Compound  System  Method  Remark  Aluminum 2p3/2 ionisation energy referred to the adsorbate-free surface's vacuum level after calibration against a single measured line [eV]
pristine (0001) facet of α-phase Al2O3  surface Al atom (bonded to 3 O, and to N of the adsorbate; 0.4 Å above the adsorbate-free surface's top heavy atom) beside reacted SiH3(NiPr2) (split into C6H16NSi (on Al and O) and H (on Al)), θ = 0.73 nm⁻²  HSE06 ΔSCF on r2SCAN+rVV10 geometries  its lab check passed, but had no case like this; its calibration, in a metal, may not carry over; other products may be lower  78.91